DFT results

According to DFT-PBE, CdSiN2 [R3m] has a lowest optical-branch frequency at the BZ center (negative for an imaginary mode) of 116.8 1/cm.
According to DFT-PBE, Zn3CdMg2O6 [P3m1] (+2% biaxial strain in the (11-20) plane) has an average volume per atom of 10.8 Å³/atom.
At the DFT-PBE level, AgLu [Pm-3m] shows a calculated density of 10.39 g/cm³, a mean NN distance of 3.085 Å, a unit-cell edge length a of 3.562 Å and an average nearest-neighbor distance at the 8-coordinate Ag site of 3.085 Å. In the lab, it shows a = 3.54 Å (CsCl type, 298 K).
According to DFT-PBEsol, Al3Ga2CuO8 [Cm] (remark: doubtful: the gap is so narrow that the bands may be crossed or inverted) has a calculated minimum direct band gap of 0.065 eV.
At the hybrid DFT (HSE06) level, a freestanding sheet of boron nitride (BN) (+0.8% biaxial strain in its plane) shows a calculated minimum direct band gap of 6.057 eV.
According to SevenNet-l3i5 (machine-learned potential), ZrHf4CN4 [R3m] has a lowest optical-branch frequency at the BZ center (negative for an imaginary mode) of 68.86 1/cm.
According to PBE+D3(BJ), Ga4SeS3 [P3m1] (+3.6% biaxial strain in the (0001) plane, other dimensions held) has an effective mass of electrons of 0.15 m0.
At the PBE+D3(BJ) level, As4S3Te3 [C2/m] shows a formation energy per atom of -0.05 eV per atom.